Calculated properties

When Pt3NiCo4 [#71] is calculated with r2SCAN, the site moments (Ni) is 0.91 μB.
We ran r2SCAN+U on RbKPuCl6 [Cc] and found that its site moments (Pu) is 3.86 μB.
We ran r2SCAN+U on PuAgNaCl5 [#15] and found that its site moments (Pu) is 4.72 μB.
When TlCuUS3 [Cmcm] is calculated with r2SCAN, the site moments (Cu) is -0.04 μB and the site moments (U) is 1.94 μB.
When CuSbTeO6 [P-31c] is calculated with r2SCAN, the site moments (Cu) is 0.11 μB.
When AgPt2Ni [#123] is calculated with r2SCAN, the site moments (Ni) is 1.10 μB and the site moments (Pt) is 0.30 μB.
We ran r2SCAN on CoMn4Hf5 [#123] and found that its site moments (Co) is -1.16 μB.
We ran r2SCAN on PuBa2SbO6 [#87] and found that its site moments (Pu) is 4.33 μB.
We ran r2SCAN on Zr2ScYSb2 [#107] and found that its site moments (Y) is 0.07 μB, its site moments (Sc) is 0.14 μB and its site moments (Zr) is 0.07 μB.
We ran r2SCAN on MnY2Na3S6 [#12] and found that its site moments (Mn) is 3.80 μB.
When Ti2ThNa3Te6 [#12] is calculated with r2SCAN+rVV10, the site moments (Th) is 0.09 μB and the site moments (Ti) is 1.24 μB.
We ran r2SCAN+rVV10 on UMnLiSe4 [#74] and found that its site moments (Mn) is 4.17 μB and its site moments (U) is 1.75 μB.
We ran r2SCAN on MnFe3P2 [Pmc21] and found that its site moments (Mn) is 3.26 μB.
We ran r2SCAN on Fe2PuAsN [#63] and found that its site moments (Pu) is -4.37 μB, its site moments (Fe) is 2.69 μB, its site moments (As) is 0.05 μB and its site moments (N) is 0.25 μB.
When CoCeCsS3 [#63] is calculated with r2SCAN+rVV10, the site moments (Ce) is -0.61 μB and the site moments (Co) is 2.19 μB.
When Am3NaI8 [#166] is calculated with r2SCAN+rVV10, the site moments (Am) is 6.48 μB.
We ran r2SCAN+rVV10 on C15H11MnN12 [#2] and found that its site moments (Mn) is 3.28 μB.
We ran r2SCAN on Ni5CrAs [#123] and found that its site moments (Cr) is 2.66 μB.
We ran r2SCAN on Np2Se5 [#137] and found that its site moments (Np) is 3.48 μB.
When YCrO4 [P21/c] is calculated with r2SCAN+U, the site moments (Cr) is 0.78 μB.
When VHf3Se8 [#166] is calculated with r2SCAN+rVV10, the site moments (V) is 1.41 μB.
We ran r2SCAN+U+rVV10 on VIBr3 [#31] and found that its site moments (V) is 1.07 μB and its site moments (I) is -0.05 μB.
When NpIr3B2 [P6/mmm] is calculated with r2SCAN, the site moments (Np) is 3.64 μB and the site moments (Ir) is -0.03 μB.
When CuPtPdNi [#99] is calculated with r2SCAN, the site moments (Ni) is 1.07 μB, the site moments (Pd) is 0.25 μB, the site moments (Pt) is 0.28 μB and the site moments (Cu) is 0.04 μB.
We ran r2SCAN+rVV10 on TiSbS3 [#62] and found that its site moments (Ti) is 0.70 μB.
We ran r2SCAN+U on NpFeBaO5 [#15] and found that its site moments (Fe) is 3.31 μB and its site moments (Np) is 1.12 μB.
When CoNa4PoO6 [#13] is calculated with r2SCAN+U, the site moments (Co) is 2.62 μB.
We ran r2SCAN on V2EuCa2O8 [#166] and found that its site moments (Eu) is 6.63 μB and its site moments (V) is 0.08 μB.
We ran r2SCAN on Ca3ScMg4 [P4/mmm] and found that its site moments (Sc) is 0.18 μB.
We ran r2SCAN on Co3MgSc4 [#123] and found that its site moments (Mg) is 0.04 μB.
We ran r2SCAN on IrBa3K3O8 [#166] and found that its site moments (Ir) is 0.88 μB.
We ran r2SCAN+U on PuNpLi2F8 [#82] and found that its site moments (Np) is -3.49 μB and its site moments (Pu) is 4.46 μB.